DFT results

(Lu, Ta) co-doped TiO2 in the α-PbO2 structure (1 Lu and 1 Ta on Ti sites per 16 f.u.), minimum-energy configuration among those examined, at zero applied stress
functional: GGA-PBEsol
remark: the same calculation in r2SCAN+rVV10 missed its lab check; the rutile cell can't hold a distortion that may lower it; these methods wrongly put other TiO2 phases below rutile; the α-PbO2-type cell's phonons weren't tested
relative phase energy E − E(rutile): -37.0 meV per formula unit